Simulation summary

With r2SCAN, we obtain for monoclinic VK₃O₃S (space group P2₁/m, No. 11) a root-mean-square displacement of K along one axis at 0 K of 0.064 Å, a root-mean-square displacement of V along one axis at 0 K of 0.045 Å, a root-mean-square displacement of O along one axis at 0 K of 0.073 Å and a root-mean-square displacement of S along one axis at 0 K of 0.063 Å.

With r2SCAN, we obtain for orthorhombic CoScSi (space group Pnma, No. 62) a root-mean-square displacement of Sc along one axis at 0 K of 0.043 Å, a root-mean-square displacement of Co along one axis at 0 K of 0.039 Å and a root-mean-square displacement of Si along one axis at 0 K of 0.046 Å.

With r2SCAN, we obtain for orthorhombic MnSiN₂ (space group Pna2₁, No. 33) a root-mean-square displacement of Mn along one axis at 0 K of 0.042 Å, a root-mean-square displacement of Si along one axis at 0 K of 0.039 Å and a root-mean-square displacement of N along one axis at 0 K of 0.050 Å.

With r2SCAN+rVV10, we obtain for monoclinic CuAsO₄ (space group C2/m, No. 12) a root-mean-square displacement of Cu along one axis at 0 K of 0.039 Å, a root-mean-square displacement of As along one axis at 0 K of 0.034 Å and a root-mean-square displacement of O along one axis at 0 K of 0.052 Å.

Calculations on NaMgH3 (space group Pnma) with r2SCAN yield a root-mean-square displacement of Na along one axis at 0 K of 0.075 Å, a root-mean-square displacement of Mg along one axis at 0 K of 0.058 Å and a root-mean-square displacement of H along one axis at 0 K of 0.149 Å.

Calculations on monoclinic SbBO₃ (space group P2₁/c, No. 14) with r2SCAN+rVV10 yield a root-mean-square displacement of Sb along one axis at 0 K of 0.037 Å, a root-mean-square displacement of B along one axis at 0 K of 0.056 Å and a root-mean-square displacement of O along one axis at 0 K of 0.064 Å.

Calculations on tetragonal ordered CdTe₀.₅Se₀.₅ (space group I4̄2d, No. 122) with r2SCAN+rVV10 yield a root-mean-square displacement of Cd along one axis at 0 K of 0.049 Å, a root-mean-square displacement of Te along one axis at 0 K of 0.043 Å and a root-mean-square displacement of Se along one axis at 0 K of 0.046 Å.

With r2SCAN, we obtain for cubic MgBa₂SeO₆ (space group Fm3̄m, No. 225) a root-mean-square displacement of Ba along one axis at 0 K of 0.032 Å, a root-mean-square displacement of Mg along one axis at 0 K of 0.055 Å, a root-mean-square displacement of Se along one axis at 0 K of 0.031 Å and a root-mean-square displacement of O along one axis at 0 K of 0.055 Å.

Calculations on monoclinic Bi₂Se₃ (space group P2₁/m, No. 11) with r2SCAN+rVV10 yield a root-mean-square displacement of Bi along one axis at 0 K of 0.039 Å and a root-mean-square displacement of Se along one axis at 0 K of 0.047 Å.

Calculations on cubic Sc₅La₃O₁₂ (space group Ia3̄d, No. 230) with r2SCAN yield a root-mean-square displacement of La along one axis at 0 K of 0.033 Å, a root-mean-square displacement of Sc along one axis at 0 K of 0.041 Å and a root-mean-square displacement of O along one axis at 0 K of 0.058 Å.

Calculations on rhombohedral CaGeB₂O₆ (space group R3̄, No. 148) with r2SCAN yield a root-mean-square displacement of Ca along one axis at 0 K of 0.047 Å, a root-mean-square displacement of Ge along one axis at 0 K of 0.033 Å, a root-mean-square displacement of B along one axis at 0 K of 0.050 Å and a root-mean-square displacement of O along one axis at 0 K of 0.053 Å.

Calculations on trigonal SrSbAsO₆ (space group P312, No. 149) with r2SCAN yield a root-mean-square displacement of Sr along one axis at 0 K of 0.041 Å, a root-mean-square displacement of Sb along one axis at 0 K of 0.030 Å, a root-mean-square displacement of As along one axis at 0 K of 0.033 Å and a root-mean-square displacement of O along one axis at 0 K of 0.054 Å.

With r2SCAN, we obtain for trigonal Th₂N₂S (space group P3̄m1, No. 164) a root-mean-square displacement of Th along one axis at 0 K of 0.026 Å, a root-mean-square displacement of N along one axis at 0 K of 0.055 Å and a root-mean-square displacement of S along one axis at 0 K of 0.051 Å.

With r2SCAN+U, we obtain for trigonal IrFeZnO₆ (space group P3̄1c, No. 163) a root-mean-square displacement of Zn along one axis at 0 K of 0.045 Å, a root-mean-square displacement of Fe along one axis at 0 K of 0.039 Å, a root-mean-square displacement of Ir along one axis at 0 K of 0.027 Å and a root-mean-square displacement of O along one axis at 0 K of 0.054 Å.

Calculations on Li5GaO4 (space group Pbca) with r2SCAN yield a root-mean-square displacement of Li along one axis at 0 K of 0.079 Å, a root-mean-square displacement of Ga along one axis at 0 K of 0.037 Å and a root-mean-square displacement of O along one axis at 0 K of 0.056 Å.

With r2SCAN, we obtain for tetragonal Rh₂CaP₂ (space group I4/mmm, No. 139) a root-mean-square displacement of Ca along one axis at 0 K of 0.047 Å, a root-mean-square displacement of Rh along one axis at 0 K of 0.035 Å and a root-mean-square displacement of P along one axis at 0 K of 0.046 Å.

With r2SCAN, we obtain for orthorhombic Tl₂PbCuN₆O₁₂ (space group Fmmm, No. 69) a root-mean-square displacement of Tl along one axis at 0 K of 0.053 Å, a root-mean-square displacement of Pb along one axis at 0 K of 0.037 Å, a root-mean-square displacement of Cu along one axis at 0 K of 0.048 Å, a root-mean-square displacement of N along one axis at 0 K of 0.066 Å and a root-mean-square displacement of O along one axis at 0 K of 0.079 Å.

Calculations on monoclinic V₂Gd₅O₁₂ (space group C2, No. 5) with r2SCAN+U yield a root-mean-square displacement of Gd along one axis at 0 K of 0.030 Å, a root-mean-square displacement of V along one axis at 0 K of 0.038 Å and a root-mean-square displacement of O along one axis at 0 K of 0.055 Å.

Calculations on Pd2MnSn (space group Fm-3m) with r2SCAN yield a root-mean-square displacement of Pd along one axis at 0 K of 0.044 Å, a root-mean-square displacement of Mn along one axis at 0 K of 0.046 Å and a root-mean-square displacement of Sn along one axis at 0 K of 0.038 Å.

With r2SCAN+U, we obtain for BaNi(PO4)2 (space group P-3) a root-mean-square displacement of Ba along one axis at 0 K of 0.038 Å, a root-mean-square displacement of Ni along one axis at 0 K of 0.033 Å, a root-mean-square displacement of P along one axis at 0 K of 0.039 Å and a root-mean-square displacement of O along one axis at 0 K of 0.056 Å.

With r2SCAN+rVV10, we obtain for orthorhombic CaN₂H₁₄B₂ (space group Pbcn, No. 60) a root-mean-square displacement of Ca along one axis at 0 K of 0.058 Å, a root-mean-square displacement of B along one axis at 0 K of 0.082 Å, a root-mean-square displacement of N along one axis at 0 K of 0.083 Å and a root-mean-square displacement of H along one axis at 0 K of 0.172 Å.

Calculations on orthorhombic Fe₃O₄ (space group Cmcm, No. 63) with r2SCAN+U yield a root-mean-square displacement of Fe along one axis at 0 K of 0.042 Å and a root-mean-square displacement of O along one axis at 0 K of 0.055 Å.

With r2SCAN, we obtain for trigonal WAlYO₆ (space group P3̄1c, No. 163) a root-mean-square displacement of Y along one axis at 0 K of 0.038 Å, a root-mean-square displacement of Al along one axis at 0 K of 0.044 Å, a root-mean-square displacement of W along one axis at 0 K of 0.028 Å and a root-mean-square displacement of O along one axis at 0 K of 0.053 Å.

Calculations on monoclinic FeSr₂F₇ (space group P2₁/c, No. 14) with r2SCAN+U yield a root-mean-square displacement of Sr along one axis at 0 K of 0.040 Å, a root-mean-square displacement of Fe along one axis at 0 K of 0.040 Å and a root-mean-square displacement of F along one axis at 0 K of 0.063 Å.